Calculated properties

When an ordered monolayer of the phosphonic acid C6H7O3P (R-PO(OH)2 → RPO3H* + H*, R = phenyl, H* on a surface anion) on bare tetragonal SrTiO3(001), SrO-ended is calculated with optB88-vdW on rev-vdW-DF2 geometries (remark: not checked against measurements; a small difference, which magnifies errors; at one density or more, protons moved, so the layer isn't quite the equation's product; at one density or more, includes a rearrangement of the surface), the ΔE per added molecule (2.20 → 3.30 molecules/nm², ΔE < 0 favorable) is -2.4 eV.
When an ordered monolayer of the carboxylic acid C9H18O2 (R-COOH → RCOO* + ½ H2, R = octyl) on adsorbate-free NiAl(110) is calculated with optB88-vdW on rev-vdW-DF2 geometries (remark: not checked against measurements; a small difference, which magnifies errors), the ΔE per added molecule (3.46 → 4.33 molecules/nm², ΔE < 0 favorable) is -2.8 eV.
We ran rev-vdW-DF2 on an ordered monolayer of the thiol C11H25NS (R-SH → RS* + ½ H2, R = 11-aminoundecyl) on Ag(111) (clean surface) (remark: not checked against measurements; without the metal adatoms that real thiolates bind; a small difference, which magnifies errors) and found that its ΔE per added molecule (3.97 → 4.63 molecules/nm², ΔE < 0 favorable) is -1.7 eV and its ΔE per added molecule (4.63 → 5.56 molecules/nm², ΔE < 0 favorable) is -1.5 eV.
We ran rev-vdW-DF2 on an ordered monolayer of the sulfonic acid C4H10O3S (R-SO3H → RSO3* + H*, R = butyl, H* on a surface anion) on unpassivated (110) face of rutile-structured TiO2 (remark: not checked against measurements; sensitive to the slab's thickness; a small difference, which magnifies errors; at one density or more, not every molecule is bonded to the surface; at one density or more, protons moved, so the layer isn't quite the equation's product) and found that its ΔE per added molecule (3.49 → 5.23 molecules/nm², ΔE < 0 favorable) is -0.9 eV.
When an ordered monolayer of the carboxylic acid C5H10O2 (R-COOH → RCOO* + H*, R = butyl, H* on a surface anion) on unpassivated (110) face of rutile-structured SnO2 is calculated with optB88-vdW on rev-vdW-DF2 geometries (remark: not checked against measurements; sensitive to the slab's thickness; a small difference, which magnifies errors; at one density or more, not every molecule is bonded to the surface; at one density or more, protons moved, so the layer isn't quite the equation's product), the ΔE per added molecule (3.11 → 4.66 molecules/nm², ΔE < 0 favorable) is -1.2 eV.
When an ordered monolayer of the alcohol C18H38O (R-OH → RO* + H*, R = octadecyl, H* on a surface anion) on bare α-Al2O3(1-102) is calculated with optB88-vdW on rev-vdW-DF2 geometries (remark: not checked against measurements; a small difference, which magnifies errors), the ΔE per added molecule (2.74 → 4.11 molecules/nm², ΔE < 0 favorable) is -4.3 eV.
When an ordered monolayer of the alkyne C10H18 (R-C≡CH → RCC* + ½ H2, R = octyl) on Ni(111) (clean surface) is calculated with optB88-vdW on rev-vdW-DF2 geometries (remark: not checked against measurements; a small difference, which magnifies errors), the ΔE per added molecule (3.85 → 4.81 molecules/nm², ΔE < 0 favorable) is -2.3 eV and the ΔE per added molecule (4.81 → 5.50 molecules/nm², ΔE < 0 favorable) is -2.5 eV.
We ran r2SCAN+rVV10 on rev-vdW-DF2 geometries on an ordered monolayer of the phosphonic acid C12H24F3O3P (R-PO(OH)2 → RPO3H* + ½ H2, R = 12,12,12-trifluorododecyl) on bare Au(111) (remark: not checked against measurements; without the herringbone reconstruction; a small difference, which magnifies errors) and found that its ΔE per added molecule (3.43 → 3.92 molecules/nm², ΔE < 0 favorable) is -1.7 eV and its ΔE per added molecule (3.92 → 4.58 molecules/nm², ΔE < 0 favorable) is -2.2 eV.
When an ordered monolayer of the amine C6H7N (R-NH2 → RNH2*, R = phenyl) on adsorbate-free AlN(10-10) is calculated with rev-vdW-DF2 (remark: not checked against measurements; a small difference, which magnifies errors; at one density or more, protons moved, so the layer isn't quite the equation's product), the ΔE per added molecule (2.59 → 3.24 molecules/nm², ΔE < 0 favorable) is -3.3 eV and the ΔE per added molecule (3.24 → 4.32 molecules/nm², ΔE < 0 favorable) is -2.0 eV.
We ran optB88-vdW on rev-vdW-DF2 geometries on an ordered monolayer of the carboxylic acid C5H10O2 (R-COOH → RCOO* + ½ H2, R = butyl) on Ta(110) (clean surface) (remark: not checked against measurements; a small difference, which magnifies errors; at one density or more, a carboxylate has bent over, and binds through its carbon too) and found that its ΔE per added molecule (3.72 → 4.35 molecules/nm², ΔE < 0 favorable) is -2.8 eV and its ΔE per added molecule (4.35 → 5.21 molecules/nm², ΔE < 0 favorable) is -3.0 eV.
We ran BEEF-vdW on rev-vdW-DF2 geometries on an ordered monolayer of the thiol C6H5F9S (R-SH → RS* + ½ H2, R = 1H,1H,2H,2H-perfluorohexyl) on Pt(111) (clean surface) (remark: not checked against measurements; a small difference, which magnifies errors) and found that its ΔE per added molecule (2.50 → 3.00 molecules/nm², ΔE < 0 favorable) is -1.1 eV and its ΔE per added molecule (3.00 → 3.75 molecules/nm², ΔE < 0 favorable) is -1.5 eV.
We ran r2SCAN+rVV10 on rev-vdW-DF2 geometries on an ordered monolayer of the alkyne C12H5F17 (Si-H* + R-C≡CH → Si-CH=CHR*, R = 1H,1H,2H,2H-perfluorodecyl) on hydrogen-terminated silicon (110) surface with a single hydrogen atom on every outermost silicon atom (remark: not checked against measurements; a small difference, which magnifies errors) and found that its ΔE per added molecule (2.39 → 3.19 molecules/nm², ΔE < 0 favorable) is -3.1 eV.